Computed values

Crystal & Symmetry & measured & Functional & Remark & Result \\
\hline
SiO2 & No. 199 & SiO2 (low quartz (α-quartz), P3121): formation enthalpy = -910.9 kJ/mol (298 K) & r²SCAN & - & formation energy from the elements -2.86 eV per atom \\
TlI & No. 227 & TlI (Cmcm): formation enthalpy = -123.5 kJ/mol & r²SCAN+rVV10 & - & formation energy from the elements -0.39 eV per atom \\
YNi4Si2 & I4/mcm & - & r²SCAN & - & bulk modulus B 174 GPa \\
CoK3O2 & No. 136 & - & r²SCAN & the magnetic order is undecided & maximum local moment m_max 1.65 μ_B; spontaneous magnetization 0.18 T; E(lowest non-FM order) − E(FM) 0.0 meV per magnetic atom \\